Task: estimate the r2SCAN-D4//ωB97X-D3(BJ) result for the gas-phase dissociative electron attachment e⁻ + HfCpF3 → HfF3 + Cp⁻ (remark: not checked against measurements).
Answer: Eth (thermochemical, 0 K) 2.51 eV

Task: estimate the CCSD(T)//ωB97X-D3(BJ) result for the gas-phase dissociation SeCl(SMe) → SeCl + SMe (remark: not checked against measurements).
Answer: BDE(0 K) 2.42 eV